Relaxed structures from a DFT study of Ag on In's site in In2O3 (Ia-3)

They can include metastable forms and reference structures, such as a clean host or a free molecule. Learned potentials proposed many of the starting structures, and made any amorphous part.

A periodic cell (AgIn63O96, charge +1, net moment 1 μB), relaxed in HSE06:
160
Lattice="-10.1395 0 10.1395 -10.1395 0 -10.1395 0 -10.1395 -10.1395" pbc="T T T"
In -10.491 -10.13 -17.759
O -8.984 -9.014 -16.774
O -11.783 -8.863 -16.416
In -10.12 -7.58 -15.553
In -7.61 -9.798 -15.21
O -13.629 -8.949 -14.096
O -9.029 -8.572 -14.023
O -11.245 -6.638 -14.009
O -6.269 -9.024 -13.648
In -9.8 -10.137 -12.674
In -12.667 -7.605 -12.67
In -7.605 -7.605 -12.674
In -10.474 -5.063 -12.661
O -11.333 -9.024 -11.701
O -8.942 -6.185 -11.7
O -8.572 -8.944 -11.257
O -14.091 -8.573 -11.339
O -3.965 -8.571 -11.339
O -6.181 -6.637 -11.325
O -11.705 -6.261 -11.256
O -11.256 -3.498 -11.327
In -10.136 -7.605 -10.479
In -2.568 -9.801 -10.153
In -12.672 -9.798 -10.135
In -7.601 -5.411 -10.138
In -12.675 -4.722 -10.139
In -15.206 -7.604 -9.798
In -5.091 -7.629 -9.795
In -10.133 -2.531 -9.797
O -6.65 -8.951 -9.013
O -16.772 -8.95 -9.024
O -13.643 -6.261 -9.025
O -8.57 -3.874 -9.021
O -14.092 -3.495 -8.952
O -11.697 -1.157 -9.029
O -11.251 -8.575 -8.942
O -1.231 -8.49 -8.893
O -9.012 -6.63 -8.942
O -3.428 -6.346 -8.932
O -3.912 -9.052 -8.604
O -14.015 -9.025 -8.573
O -16.407 -6.184 -8.581
O -6.227 -6.195 -8.574
O -11.333 -3.93 -8.567
O -8.946 -1.102 -8.575
In -17.739 -7.608 -7.612
In -12.675 -7.605 -7.604
In -7.611 -7.601 -7.597
Ag -2.536 -7.605 -7.604
In -14.865 -5.067 -7.609
In -9.801 -5.064 -7.603
In -4.72 -5.079 -7.589
In -12.681 -2.521 -7.611
In -7.605 -2.535 -7.604
O -8.943 -9.025 -6.627
O -11.335 -6.184 -6.635
O -1.159 -6.157 -6.605
O -16.4 -3.952 -6.637
O -6.265 -3.968 -6.634
O -14.022 -1.111 -6.638
O -16.338 -8.579 -6.266
O -6.178 -8.56 -6.26
O -3.84 -6.719 -6.316
O -14.099 -6.634 -6.266
O -9.036 -3.49 -6.266
O -11.264 -1.5 -6.26
O -11.707 -8.948 -6.184
O -18.7 -6.258 -6.196
O -8.578 -6.259 -6.185
O -13.637 -3.866 -6.192
O -3.514 -3.913 -6.179
O -6.64 -1.196 -6.187
In -10.144 -7.605 -5.41
In -15.211 -2.541 -5.411
In -5.077 -2.539 -5.412
In -7.612 -9.795 -5.06
In -12.678 -5.411 -5.074
In -2.503 -5.408 -5.055
In -17.739 -4.721 -5.066
In -7.613 -4.726 -5.067
In -12.704 -0.34 -5.075
In -15.214 -7.604 -4.73
In -5.062 -7.634 -4.723
In -10.145 -2.52 -4.729
O -13.645 -8.948 -3.953
O -16.779 -6.265 -3.951
O -6.627 -6.274 -3.969
O -11.708 -3.866 -3.963
O -8.58 -1.19 -3.955
O -9.029 -8.571 -3.865
O -11.259 -6.636 -3.869
O -1.556 -3.869 -3.947
O -16.321 -3.505 -3.872
O -6.191 -3.506 -3.878
O -14.1 -1.566 -3.873
O -3.955 -1.572 -3.882
O -3.88 -6.194 -3.556
O -6.259 -9.03 -3.5
O -14.017 -6.185 -3.507
O -19.08 -3.953 -3.5
O -8.949 -3.95 -3.51
O -11.345 -1.101 -3.514
In -9.797 -10.136 -2.52
In -12.683 -7.604 -2.538
In -7.605 -7.605 -2.535
In -15.55 -5.072 -2.534
In -10.485 -5.062 -2.546
In -5.413 -5.073 -2.549
In -17.74 -2.535 -2.532
In -12.675 -2.535 -2.535
In -7.61 -2.535 -2.537
In -2.536 -2.535 -2.535
In -14.865 -0.008 -2.523
In -4.737 -0.007 -2.547
O -8.951 -6.179 -1.569
O -14.005 -3.968 -1.555
O -3.875 -3.967 -1.578
O -16.402 -1.12 -1.559
O -6.27 -1.117 -1.569
O -11.331 -9.015 -1.513
O -6.182 -6.638 -1.204
O -11.25 -3.504 -1.196
O -19.159 -1.563 -1.191
O -9.03 -1.564 -1.197
O -8.583 -8.935 -1.1
O -11.721 -6.26 -1.113
O -16.77 -3.879 -1.114
O -6.637 -3.878 -1.124
O -13.643 -1.203 -1.107
O -3.516 -1.201 -1.122
In -5.079 -2.542 -0.35
In -10.149 -7.575 -0.346
In -15.206 -2.549 -0.34
In -7.599 -5.414 -0.009
In -12.646 -4.729 0.006
In -17.737 -0.344 -0.002
In -7.611 -0.348 -0.003
In -10.139 -2.528 0.342
O -8.57 -3.878 1.109
O -11.714 -1.203 1.123
O -9.033 -6.649 1.191
O -14.086 -3.569 1.191
O -16.314 -1.579 1.197
O -6.191 -1.569 1.192
O -11.328 -3.958 1.569
O -8.95 -1.117 1.568
In -9.772 -5.058 2.523
In -12.67 -2.549 2.542
In -7.605 -2.535 2.535
In -15.55 -0.006 2.534
In -10.485 -0.003 2.54
In -5.439 -0.012 2.548
O -14.017 -1.14 3.498
O -9.019 -3.5 3.878
O -11.259 -1.574 3.883
O -6.641 -1.191 3.962
In -12.675 -0.347 5.07
In -10.132 -2.527 5.421
O -8.574 -1.191 6.195
O -11.336 -1.103 6.648

A periodic cell (AgIn63O96), relaxed in HSE06:
160
Lattice="-10.1395 0 10.1395 -10.1395 0 -10.1395 0 -10.1395 -10.1395" pbc="T T T"
In -10.48 -10.134 -17.739
O -8.945 -9.031 -16.76
O -11.703 -8.939 -16.317
In -10.14 -7.605 -15.538
In -7.596 -9.811 -15.195
O -13.644 -8.923 -14.087
O -9.015 -8.578 -14.008
O -11.265 -6.631 -14.008
O -6.257 -9.081 -13.591
In -14.866 -10.135 -12.67
In -12.684 -7.592 -12.663
In -7.596 -7.618 -12.663
In -10.492 -5.066 -12.668
O -11.322 -9.014 -11.708
O -8.958 -6.196 -11.707
O -14.083 -8.581 -11.327
O -3.955 -8.52 -11.327
O -6.196 -6.629 -11.327
O -11.282 -3.511 -11.331
O -8.553 -8.958 -11.246
O -11.727 -6.252 -11.246
In -10.14 -7.605 -10.486
In -12.667 -9.797 -10.142
In -2.506 -9.757 -10.146
In -7.613 -5.412 -10.142
In -12.697 -4.71 -10.143
In -15.217 -7.616 -9.792
In -5.063 -7.593 -9.792
In -10.16 -2.524 -9.802
O -16.781 -8.958 -9.006
O -6.62 -8.97 -9.018
O -3.499 -6.251 -9.005
O -13.66 -6.24 -9.018
O -8.602 -3.877 -9.039
O -11.709 -1.186 -9.005
O -11.255 -8.571 -8.949
O -1.107 -8.563 -8.94
O -9.025 -6.639 -8.948
O -14.146 -3.482 -8.941
O -14.016 -9.018 -8.574
O -3.861 -9.007 -8.564
O -16.419 -6.202 -8.564
O -6.264 -6.191 -8.575
O -11.374 -3.948 -8.574
O -8.952 -1.115 -8.58
In -5.384 -10.111 -7.588
In -17.75 -7.617 -7.592
In -12.676 -7.603 -7.608
In -7.604 -7.606 -7.608
In -2.53 -7.592 -7.592
In -14.895 -5.098 -7.588
In -9.808 -5.067 -7.613
In -4.723 -5.066 -7.605
In -12.668 -2.511 -7.59
In -7.613 -2.537 -7.616
O -6.269 -3.957 -6.66
O -8.94 -9.027 -6.647
O -11.34 -6.182 -6.647
O -1.195 -6.178 -6.62
O -16.41 -3.962 -6.623
O -14.009 -1.108 -6.623
O -6.18 -8.564 -6.26
O -14.099 -6.646 -6.26
O -9.034 -3.5 -6.284
O -11.7 -8.945 -6.197
O -16.326 -8.582 -6.238
O -3.953 -6.627 -6.238
O -18.716 -6.271 -6.177
O -8.579 -6.264 -6.197
O -13.652 -3.877 -6.217
O -3.499 -3.873 -6.196
O -11.252 -1.555 -6.25
O -6.641 -1.197 -6.197
In -10.14 -7.605 -5.419
In -15.21 -2.535 -5.413
In -5.07 -2.535 -5.431
In -7.599 -9.796 -5.078
In -12.681 -5.413 -5.078
In -2.544 -5.398 -5.055
In -17.75 -4.74 -5.054
In -7.607 -4.727 -5.083
In -12.669 -0.33 -5.054
In -15.203 -7.626 -4.707
In -5.076 -7.584 -4.707
In -10.141 -2.54 -4.726
O -13.637 -8.941 -3.959
O -6.643 -6.268 -3.959
O -11.73 -3.869 -3.963
O -9.018 -8.578 -3.891
O -11.262 -6.631 -3.891
O -16.775 -6.287 -3.948
O -1.581 -3.864 -3.934
O -16.323 -3.512 -3.877
O -6.193 -3.498 -3.913
O -14.096 -1.557 -3.877
O -3.948 -1.571 -3.913
O -8.56 -1.206 -3.934
O -6.259 -9.031 -3.511
O -14.021 -6.178 -3.511
O -3.884 -6.128 -3.451
O -19.09 -3.959 -3.497
O -8.976 -3.968 -3.545
O -11.33 -1.111 -3.497
In -9.792 -10.134 -2.545
In -12.675 -7.594 -2.538
In -7.604 -7.615 -2.538
In -15.553 -5.074 -2.53
In -10.488 -5.075 -2.545
In -5.463 -5.043 -2.508
In -7.606 -2.576 -2.532
In -17.745 -2.536 -2.535
In -12.675 -2.534 -2.534
In -2.534 -2.493 -2.531
In -9.788 -0.004 -2.529
In -4.678 -0.027 -2.508
O -11.302 -8.979 -1.585
O -8.977 -6.23 -1.585
O -14.017 -3.951 -1.567
O -16.402 -1.119 -1.568
O -3.988 -3.805 -1.459
O -6.153 -1.264 -1.46
O -6.834 -4.026 -1.252
O -3.307 -1.044 -1.251
O -6.185 -6.689 -1.187
O -11.242 -3.495 -1.203
O -19.177 -1.575 -1.203
O -8.998 -1.558 -1.191
O -8.561 -8.963 -1.119
O -11.718 -6.246 -1.119
O -16.779 -3.877 -1.115
O -13.64 -1.193 -1.115
In -10.14 -7.605 -0.355
In -15.21 -2.535 -0.346
Ag -5.071 -2.536 -0.181
In -7.634 -5.452 -0.007
In -12.672 -4.719 -0.002
In -17.747 -0.351 -0.002
In -7.582 -0.361 -0.004
In -10.119 -2.546 0.338
O -8.571 -3.884 1.135
O -11.677 -1.192 1.101
O -9.034 -6.646 1.2
O -14.089 -3.497 1.188
O -16.331 -1.573 1.188
O -6.134 -1.589 1.198
O -11.328 -3.955 1.559
O -8.906 -1.122 1.566
In -9.8 -5.075 2.54
In -7.612 -2.559 2.549
In -12.666 -2.532 2.523
In -15.557 -0.004 2.535
In -10.471 -0.003 2.526
O -14.01 -1.113 3.48
O -9.028 -3.515 3.89
O -11.245 -1.569 3.855
O -6.628 -1.192 3.922
In -12.673 -0.342 5.056
In -10.14 -2.53 5.413
O -8.55 -1.2 6.176
O -11.304 -1.102 6.595

A periodic cell (AgIn63O96, charge -1, net moment 1 μB), relaxed in HSE06:
160
Lattice="-10.1395 0 10.1395 -10.1395 0 -10.1395 0 -10.1395 -10.1395" pbc="T T T"
O -8.946 -9.025 -16.771
O -11.703 -8.944 -16.322
In -10.14 -7.604 -15.548
In -7.599 -9.8 -15.202
O -13.642 -8.938 -14.093
O -9.022 -8.573 -14.013
O -11.258 -6.635 -14.013
O -6.256 -9.035 -13.633
In -14.864 -10.137 -12.674
In -12.681 -7.596 -12.669
In -7.599 -7.613 -12.669
In -10.49 -5.065 -12.668
O -11.332 -9.022 -11.71
O -8.948 -6.187 -11.709
O -14.087 -8.583 -11.332
O -3.957 -8.525 -11.328
O -6.193 -6.626 -11.333
O -11.249 -3.512 -11.333
O -8.569 -8.944 -11.249
O -11.71 -6.264 -11.25
In -10.14 -7.604 -10.487
In -2.52 -9.78 -10.151
In -12.671 -9.796 -10.143
In -7.609 -5.412 -10.143
In -12.699 -4.715 -10.144
In -15.211 -7.611 -9.793
In -5.069 -7.598 -9.793
In -10.152 -2.534 -9.797
O -16.78 -8.953 -9.015
O -6.635 -8.93 -9.027
O -13.645 -6.279 -9.027
O -3.5 -6.256 -9.015
O -8.575 -3.874 -9.034
O -11.703 -1.19 -9.008
O -11.254 -8.574 -8.948
O -1.112 -8.569 -8.946
O -9.026 -6.635 -8.947
O -14.064 -3.54 -8.884
O -14.016 -9.03 -8.575
O -3.869 -9.018 -8.567
O -16.411 -6.191 -8.568
O -6.264 -6.179 -8.576
O -11.33 -3.955 -8.572
O -8.946 -1.114 -8.576
In -5.407 -10.132 -7.598
In -17.746 -7.606 -7.602
In -12.676 -7.605 -7.608
In -7.604 -7.604 -7.608
In -2.534 -7.603 -7.602
In -14.873 -5.077 -7.598
In -9.797 -5.068 -7.608
In -4.723 -5.068 -7.608
In -12.672 -2.535 -7.594
In -7.608 -2.536 -7.613
In -10.484 -0.001 -7.604
O -6.265 -3.954 -6.658
O -8.945 -9.023 -6.639
O -11.335 -6.186 -6.639
O -1.194 -6.184 -6.632
O -16.408 -3.96 -6.623
O -14.011 -1.11 -6.623
O -16.325 -8.574 -6.259
O -6.184 -8.568 -6.263
O -14.096 -6.641 -6.263
O -3.954 -6.635 -6.258
O -9.025 -3.499 -6.277
O -11.252 -1.565 -6.255
O -11.706 -8.947 -6.191
O -18.716 -6.265 -6.182
O -8.573 -6.261 -6.19
O -13.647 -3.873 -6.159
O -3.499 -3.879 -6.198
O -6.642 -1.19 -6.198
In -10.14 -7.604 -5.416
In -15.21 -2.535 -5.407
In -5.07 -2.535 -5.43
In -7.603 -9.794 -5.068
In -12.677 -5.415 -5.068
In -2.542 -5.409 -5.062
In -17.746 -4.728 -5.064
In -7.603 -4.721 -5.071
In -12.673 -0.341 -5.064
In -15.205 -7.616 -4.717
In -5.075 -7.593 -4.717
In -10.136 -2.537 -4.724
O -13.64 -8.942 -3.958
O -16.778 -6.271 -3.954
O -6.64 -6.267 -3.958
O -11.715 -3.873 -3.951
O -1.57 -3.875 -3.952
O -8.571 -1.195 -3.952
O -9.021 -8.575 -3.884
O -11.26 -6.634 -3.884
O -16.325 -3.507 -3.869
O -6.188 -3.497 -3.916
O -14.095 -1.563 -3.868
O -3.953 -1.573 -3.916
O -6.26 -9.028 -3.506
O -14.02 -6.181 -3.506
O -3.885 -6.174 -3.493
O -19.086 -3.957 -3.501
O -8.966 -3.955 -3.534
O -11.334 -1.112 -3.501
In -12.679 -7.601 -2.535
In -7.601 -7.608 -2.535
In -15.556 -5.071 -2.535
In -10.48 -5.069 -2.54
In -5.433 -5.043 -2.511
In -17.748 -2.535 -2.534
In -12.672 -2.535 -2.534
In -7.588 -2.539 -2.528
In -2.553 -2.53 -2.528
In -9.79 -0.004 -2.529
In -4.708 -0.027 -2.511
O -11.307 -8.985 -1.582
O -8.973 -6.223 -1.581
O -14.017 -3.953 -1.569
O -3.88 -3.946 -1.551
O -16.402 -1.116 -1.569
O -6.261 -1.122 -1.552
O -6.811 -4.007 -1.26
O -3.329 -1.063 -1.26
O -6.183 -6.684 -1.189
O -11.251 -3.499 -1.195
O -19.168 -1.57 -1.195
O -9.031 -1.557 -1.193
O -8.564 -8.96 -1.119
O -11.715 -6.249 -1.119
O -16.777 -3.873 -1.115
O -13.642 -1.197 -1.115
In -10.14 -7.604 -0.354
In -15.21 -2.535 -0.349
Ag -5.071 -2.536 -0.211
In -7.62 -5.429 -0.011
In -12.673 -4.722 -0.003
In -7.581 -0.355 -0.005
In -17.746 -0.348 -0.003
In -10.128 -2.536 0.342
O -8.577 -3.879 1.132
O -11.705 -1.195 1.106
O -9.029 -6.64 1.194
O -14.093 -3.5 1.187
O -16.327 -1.569 1.186
O -6.215 -1.529 1.255
O -11.334 -3.955 1.563
O -8.95 -1.114 1.567
In -9.796 -5.068 2.536
In -12.672 -2.533 2.526
In -7.607 -2.535 2.545
In -15.557 -0.001 2.532
In -10.483 -0.002 2.531
O -14.015 -1.115 3.482
O -9.028 -3.505 3.885
O -11.255 -1.57 3.862
O -6.633 -1.196 3.98
In -12.677 -0.348 5.069
In -10.144 -2.532 5.415
O -8.565 -1.196 6.189
O -11.314 -1.114 6.606
In -9.8 0 7.599

A periodic cell (AgIn63O96, charge +1, net moment 1 μB), relaxed in DD-r2SCAN (23.2% exact exchange):
160
Lattice="-10.079 0 10.079 -10.079 0 -10.079 0 -10.079 -10.079" pbc="T T T"
In -10.426 -10.069 -17.654
O -8.928 -8.962 -16.674
O -11.714 -8.809 -16.314
In -10.061 -7.536 -15.459
In -7.565 -9.74 -15.119
O -13.547 -8.893 -14.014
O -8.979 -8.521 -13.936
O -11.176 -6.598 -13.923
O -6.234 -8.973 -13.566
In -9.742 -10.077 -12.598
In -12.592 -7.559 -12.594
In -7.56 -7.56 -12.598
In -10.41 -5.033 -12.586
O -11.268 -8.973 -11.631
O -8.886 -6.146 -11.63
O -14.01 -8.522 -11.273
O -3.944 -8.521 -11.273
O -6.141 -6.598 -11.26
O -11.186 -3.477 -11.262
O -8.52 -8.889 -11.187
O -11.635 -6.225 -11.186
In -10.075 -7.56 -10.415
In -12.596 -9.741 -10.074
In -2.552 -9.743 -10.092
In -7.555 -5.379 -10.077
In -12.599 -4.695 -10.078
In -15.115 -7.559 -9.74
In -5.059 -7.583 -9.737
In -10.072 -2.516 -9.739
O -16.672 -8.894 -8.972
O -6.608 -8.896 -8.962
O -13.561 -6.226 -8.973
O -8.518 -3.849 -8.971
O -11.627 -1.152 -8.978
O -11.18 -8.524 -8.886
O -8.961 -6.591 -8.887
O -3.405 -6.31 -8.882
O -14.009 -3.474 -8.895
O -1.219 -8.438 -8.837
O -13.929 -8.974 -8.521
O -3.883 -8.997 -8.548
O -6.191 -6.157 -8.522
O -16.311 -6.145 -8.529
O -11.267 -3.909 -8.515
O -8.889 -1.092 -8.523
In -17.633 -7.562 -7.565
In -12.599 -7.56 -7.559
In -7.566 -7.557 -7.552
Ag -2.52 -7.56 -7.559
In -14.777 -5.037 -7.564
In -9.743 -5.034 -7.558
In -12.604 -2.506 -7.565
In -7.56 -2.52 -7.559
In -4.693 -5.05 -7.542
O -8.888 -8.974 -6.588
O -11.27 -6.145 -6.596
O -1.158 -6.122 -6.569
O -16.305 -3.932 -6.598
O -6.23 -3.948 -6.594
O -13.935 -1.101 -6.599
O -3.821 -6.681 -6.28
O -16.238 -8.528 -6.23
O -6.138 -8.508 -6.226
O -14.018 -6.595 -6.231
O -18.59 -6.223 -6.155
O -13.555 -3.841 -6.152
O -8.985 -3.47 -6.231
O -11.193 -1.492 -6.225
O -11.638 -8.893 -6.144
O -8.526 -6.225 -6.145
O -3.493 -3.888 -6.14
O -6.601 -1.191 -6.147
In -10.083 -7.56 -5.377
In -15.12 -2.526 -5.378
In -5.047 -2.525 -5.378
In -7.566 -9.738 -5.03
In -12.602 -5.378 -5.043
In -2.488 -5.376 -5.025
In -17.633 -4.694 -5.036
In -7.569 -4.699 -5.037
In -12.626 -0.337 -5.045
In -15.124 -7.559 -4.702
In -5.031 -7.587 -4.695
In -10.084 -2.506 -4.701
O -13.564 -8.894 -3.932
O -16.679 -6.23 -3.93
O -6.588 -6.239 -3.949
O -11.638 -3.841 -3.941
O -1.546 -3.844 -3.927
O -6.152 -3.486 -3.853
O -3.934 -1.563 -3.856
O -8.529 -1.186 -3.934
O -8.978 -8.52 -3.839
O -11.189 -6.597 -3.844
O -16.22 -3.484 -3.847
O -14.018 -1.556 -3.848
O -6.224 -8.979 -3.479
O -3.855 -6.154 -3.533
O -13.931 -6.146 -3.486
O -18.964 -3.932 -3.479
O -8.894 -3.93 -3.488
O -11.28 -1.092 -3.493
In -9.739 -10.076 -2.505
In -12.606 -7.56 -2.524
In -7.56 -7.56 -2.519
In -15.457 -5.042 -2.519
In -10.422 -5.033 -2.53
In -5.38 -5.043 -2.533
In -17.634 -2.52 -2.517
In -12.599 -2.52 -2.519
In -7.565 -2.52 -2.522
In -2.52 -2.52 -2.519
In -14.776 -0.007 -2.508
In -4.71 -0.008 -2.531
O -8.896 -6.14 -1.559
O -3.849 -3.946 -1.568
O -16.305 -1.11 -1.55
O -6.234 -1.108 -1.559
O -11.265 -8.965 -1.505
O -13.919 -3.949 -1.546
O -6.142 -6.599 -1.199
O -11.18 -3.484 -1.19
O -19.047 -1.554 -1.185
O -8.979 -1.556 -1.192
O -8.532 -8.88 -1.09
O -11.651 -6.226 -1.103
O -16.67 -3.854 -1.104
O -6.597 -3.854 -1.114
O -13.56 -1.199 -1.097
O -3.494 -1.196 -1.111
In -10.088 -7.532 -0.343
In -15.114 -2.534 -0.337
In -5.048 -2.528 -0.347
In -7.554 -5.382 -0.008
In -12.572 -4.703 0.006
In -17.63 -0.341 -0.002
In -7.566 -0.346 -0.002
In -10.079 -2.514 0.34
O -8.519 -3.853 1.099
O -11.644 -1.199 1.113
O -8.982 -6.611 1.187
O -14.006 -3.548 1.186
O -16.214 -1.57 1.193
O -6.151 -1.56 1.188
O -11.263 -3.939 1.561
O -8.894 -1.108 1.559
In -9.715 -5.029 2.508
In -12.595 -2.535 2.527
In -7.56 -2.52 2.52
In -15.456 -0.006 2.519
In -10.422 -0.003 2.525
In -5.404 -0.011 2.533
O -13.931 -1.131 3.477
O -8.969 -3.48 3.853
O -11.189 -1.566 3.857
O -6.601 -1.187 3.941
In -12.6 -0.345 5.04
In -10.071 -2.513 5.388
O -8.522 -1.186 6.155
O -11.271 -1.094 6.608

A periodic cell (AgIn63O96), relaxed in DD-r2SCAN (23.2% exact exchange):
160
Lattice="-10.079 0 10.079 -10.079 0 -10.079 0 -10.079 -10.079" pbc="T T T"
In -10.417 -10.074 -17.63
O -8.89 -8.981 -16.657
O -11.634 -8.883 -16.213
In -10.08 -7.559 -15.442
In -7.552 -9.753 -15.102
O -13.563 -8.867 -14.004
O -8.965 -8.526 -13.919
O -11.195 -6.592 -13.919
O -6.223 -9.029 -13.507
In -14.779 -10.074 -12.592
In -7.551 -7.572 -12.585
In -12.608 -7.547 -12.585
In -10.428 -5.036 -12.59
O -11.258 -8.963 -11.635
O -8.902 -6.156 -11.635
O -14.002 -8.529 -11.258
O -3.935 -8.471 -11.26
O -6.157 -6.59 -11.259
O -11.213 -3.491 -11.263
O -8.503 -8.901 -11.173
O -11.657 -6.217 -11.173
In -10.08 -7.559 -10.42
In -12.592 -9.739 -10.078
In -2.493 -9.701 -10.082
In -7.568 -5.379 -10.078
In -12.622 -4.683 -10.08
In -15.126 -7.57 -9.731
In -5.033 -7.548 -9.731
In -10.101 -2.509 -9.742
O -16.682 -8.902 -8.953
O -6.581 -8.915 -8.964
O -13.578 -6.204 -8.964
O -3.478 -6.217 -8.953
O -8.551 -3.851 -8.985
O -11.641 -1.181 -8.951
O -11.185 -8.52 -8.89
O -1.098 -8.512 -8.881
O -8.974 -6.599 -8.89
O -14.065 -3.46 -8.881
O -13.93 -8.967 -8.52
O -3.837 -8.956 -8.51
O -16.323 -6.162 -8.51
O -6.229 -6.152 -8.52
O -11.308 -3.928 -8.52
O -8.898 -1.105 -8.526
In -12.601 -7.558 -7.56
In -7.559 -7.561 -7.56
In -9.751 -5.037 -7.565
In -4.695 -5.036 -7.557
In -7.569 -2.522 -7.569
In -5.352 -10.051 -7.539
In -17.645 -7.572 -7.544
In -2.514 -7.547 -7.544
In -14.807 -5.067 -7.539
In -12.593 -2.496 -7.542
O -8.884 -8.976 -6.604
O -11.275 -6.143 -6.605
O -1.19 -6.138 -6.578
O -16.314 -3.941 -6.581
O -6.235 -3.936 -6.619
O -13.924 -1.099 -6.581
O -11.631 -8.89 -6.154
O -16.226 -8.53 -6.201
O -6.141 -8.511 -6.221
O -14.018 -6.607 -6.221
O -3.933 -6.588 -6.201
O -8.528 -6.228 -6.154
O -13.57 -3.853 -6.174
O -3.477 -3.848 -6.155
O -8.984 -3.479 -6.246
O -11.183 -1.546 -6.212
O -6.603 -1.192 -6.155
O -18.604 -6.236 -6.134
In -10.08 -7.559 -5.383
In -15.119 -2.52 -5.377
In -5.04 -2.52 -5.397
In -7.562 -4.699 -5.05
In -7.554 -9.738 -5.044
In -12.605 -5.381 -5.044
In -2.529 -5.366 -5.023
In -17.644 -4.712 -5.021
In -12.594 -0.327 -5.021
In -15.113 -7.581 -4.677
In -5.046 -7.538 -4.677
In -10.08 -2.524 -4.696
O -13.556 -8.888 -3.935
O -8.968 -8.527 -3.863
O -11.192 -6.592 -3.863
O -16.675 -6.251 -3.925
O -6.604 -6.231 -3.935
O -11.66 -3.844 -3.94
O -1.571 -3.84 -3.912
O -6.153 -3.477 -3.886
O -3.928 -1.563 -3.886
O -8.51 -1.2 -3.912
O -16.223 -3.491 -3.849
O -14.015 -1.549 -3.849
O -6.225 -8.979 -3.487
O -13.935 -6.139 -3.486
O -18.974 -3.938 -3.472
O -8.919 -3.946 -3.52
O -11.265 -1.102 -3.473
O -3.858 -6.089 -3.428
In -9.735 -10.074 -2.527
In -12.599 -7.55 -2.521
In -7.56 -7.568 -2.521
In -15.459 -5.044 -2.512
In -10.424 -5.044 -2.527
In -5.429 -5.012 -2.49
In -7.559 -2.558 -2.516
In -17.639 -2.521 -2.517
In -12.599 -2.519 -2.517
In -2.521 -2.482 -2.516
In -9.731 -0.003 -2.511
In -4.652 -0.028 -2.49
O -11.238 -8.93 -1.572
O -8.921 -6.189 -1.572
O -13.931 -3.931 -1.556
O -16.307 -1.109 -1.556
O -3.961 -3.788 -1.449
O -6.12 -1.251 -1.449
O -6.145 -6.647 -1.181
O -6.792 -3.995 -1.237
O -11.173 -3.474 -1.196
O -19.065 -1.566 -1.195
O -8.947 -1.548 -1.184
O -3.289 -1.045 -1.237
O -8.511 -8.906 -1.107
O -11.648 -6.212 -1.107
O -16.679 -3.851 -1.103
O -13.559 -1.188 -1.103
In -10.08 -7.559 -0.349
In -15.119 -2.52 -0.341
Ag -5.04 -2.52 -0.177
In -7.588 -5.418 -0.003
In -12.596 -4.692 0
In -7.537 -0.357 -0.002
In -17.642 -0.348 0
In -10.058 -2.531 0.337
O -8.519 -3.859 1.129
O -11.608 -1.188 1.093
O -8.983 -6.607 1.199
O -14.008 -3.476 1.186
O -16.231 -1.563 1.185
O -6.095 -1.58 1.197
O -11.262 -3.934 1.553
O -8.851 -1.112 1.559
In -9.742 -5.045 2.528
In -12.59 -2.518 2.51
In -7.567 -2.543 2.537
In -15.464 -0.003 2.522
In -10.408 -0.003 2.514
O -13.924 -1.104 3.461
O -11.175 -1.561 3.833
O -8.976 -3.494 3.867
O -6.589 -1.187 3.905
In -12.597 -0.34 5.029
In -10.08 -2.516 5.383
O -8.5 -1.196 6.139
O -11.241 -1.094 6.559
